| compound | space group | system | experiment | theory | remark | result |
|---|---|---|---|---|---|---|
| HfVMn$_4$ | F$\bar{4}$3m | - | - | PBEsol | - | a 6.698 Å |
| CsRbBrI | P4/mmm | point defect $\mathrm{Cl_{Br}}$, 1 of 8 replaced | - | r2SCAN | - | a 5.279 Å; cell parameter along the c axis 7.306 Å; mean distance between the dopant and its 6 nearest neighbours 3.627 Å; volume change per atom -0.580 % |
| RuRh$_2$Al$_3$ | P4/mmm | - | - | r2SCAN | - | a 2.980 Å; cell parameter along the c axis 8.923 Å |
| MgCdHg$_6$S$_8$ | P$\bar{4}$2m | - | - | r2SCAN | - | a 5.890 Å; cell parameter along the c axis 11.76 Å |
| NaMgSb | P4/nmm | Sn substituting for Sb, 1 in 16 | - | r2SCAN | - | a 4.629 Å; cell parameter along the c axis 7.680 Å; mean distance between the dopant and its 9 nearest neighbours 3.134 Å; volume change per atom 0.037 % |
| delafossite YCuO$_2$ | R$\bar{3}$m | point defect $\mathrm{Mn_{Cu}}$, 1 of 7 replaced | - | HSE06 | - | a 3.529 Å; cell parameter along the c axis 17.14 Å; mean distance between the dopant and its 2 nearest neighbours 1.859 Å; volume change per atom 0.505 % |
| Pd$_4$Ni | - | (001) film, roughly 9 Å in thickness, corresponding to a {100} face of the cubic parent | - | PBEsol | - | a 2.716 Å; mean nearest-neighbour distance 2.623 Å; vertical distance between the top and bottom atoms 7.307 Å |
| Ga5AlP4As2 | Pm | Sb substituting for P (site 1 of 4), 1 in 8 | - | r2SCAN | - | a 6.841 Å; lattice constant b 3.949 Å; cell parameter along the c axis 9.661 Å; mean distance between the dopant and its 4 nearest neighbours 2.557 Å; volume change per atom 3.114 % |
| RhPd$_2$In$_4$ | I4/mmm | - | - | r2SCAN | - | a 6.374 Å; cell parameter along the c axis 6.576 Å |
| V$_3$S$_5$ | P$\bar{1}$ | point defect $\mathrm{W_{V}}$ (site 2 of 4), 1 of 12 replaced | - | PBEsol | - | a 5.546 Å; lattice constant b 6.668 Å; cell parameter along the c axis 7.752 Å; mean distance between the dopant and its 6 nearest neighbours 2.413 Å; volume change per atom 0.810 % |
| Hf$_4$Ta$_2$Al$_3$C$_3$ | C2/c | - | - | r2SCAN | - | a 9.598 Å; lattice constant b 5.545 Å; cell parameter along the c axis 14.46 Å |
| MgZn$_5$S$_5$Se | P3m1 | - | - | HSE06 | - | a 3.895 Å; cell parameter along the c axis 19.11 Å |
| NaPdO6I | P312 | S substituting for O, 16.7% S | - | HSE06 | - | a 5.234 Å; cell parameter along the c axis 5.573 Å; mean distance between the dopant and its 2 nearest neighbours 2.303 Å; volume change per atom 12.18 % |
| rhombohedral LaNiO$_3$ | - | - | a = 5.452, c = 13.157 Å (rhombohedral perovskite) | PBEsol | - | a 5.408 Å; cell parameter along the c axis 12.94 Å |
| PtTeS$_4$ | P$\bar{1}$ | - | - | r2SCAN+rVV10 | - | a 3.647 Å; lattice constant b 6.061 Å; cell parameter along the c axis 6.327 Å; ρ$_{calc}$ 5.723 g/cc; mean nearest-neighbour distance 2.452 Å; average distance from S to its 3 nearest neighbors 2.539 Å |
| Ba2WO5 | Pnma | Au substituting for W, 1 in 4 | - | r2SCAN | - | a 7.432 Å; lattice constant b 5.723 Å; cell parameter along the c axis 11.54 Å; mean distance between the dopant and its 6 nearest neighbours 1.997 Å; volume change per atom -0.021 % |
| Ca$_2$RuNiGe$_2$ | P$\bar{4}$m2 | - | - | r2SCAN | - | a 4.108 Å; cell parameter along the c axis 6.954 Å |
| Y2FeIr4P3 | C222 | - | - | r2SCAN | - | a 5.703 Å; lattice constant b 5.704 Å; cell parameter along the c axis 9.870 Å |
| tetragonal PtS | - | point defect $\mathrm{Pd_{Pt}}$, 1 of 16 replaced | - | r2SCAN | - | a 3.495 Å; cell parameter along the c axis 6.116 Å; mean distance between the dopant and its 4 nearest neighbours 2.333 Å; volume change per atom 0.064 % |
| CdIn$_2$O$_4$ | I4$_1$/amd | point defect $\mathrm{Na_{Cd}}$, 1 of 4 replaced | - | r2SCAN | - | a 6.492 Å; cell parameter along the c axis 9.274 Å; mean distance between the dopant and its 4 nearest neighbours 2.250 Å; volume change per atom 0.351 % |
| CrAl | Pnma | - | - | PBEsol | doubtful | a 8.483 Å; lattice constant b 4.118 Å; cell parameter along the c axis 5.787 Å; ρ$_{calc}$ 5.190 g/cc; mean nearest-neighbour distance 2.474 Å; smallest interatomic separation 2.434 Å |
| ZrVCu$_2$Ge$_4$ | P4mm | point defect $\mathrm{Al_{Ge}}$ (next to 4 Cu and 4 V), 1 of 16 replaced | - | r2SCAN | - | a 3.701 Å; cell parameter along the c axis 8.871 Å; mean distance between the dopant and its 8 nearest neighbours 2.610 Å; volume change per atom -0.137 % |
| spinel GeCu2O4 | I41/amd | Nb substituting for Cu, 1 in 8 | - | r2SCAN | - | a 5.725 Å; cell parameter along the c axis 9.283 Å; mean distance between the dopant and its 4 nearest neighbours 1.986 Å; volume change per atom -0.023 % |
| Bi$_{10}$Se$_3$ | R$\bar{3}$m | point defect $\mathrm{Te_{Se}}$ (3-fold site), 1 of 12 replaced | - | r2SCAN+D3(BJ) | - | a 4.408 Å; cell parameter along the c axis 76.44 Å; mean distance between the dopant and its 3 nearest neighbours 3.077 Å; volume change per atom 0.667 % |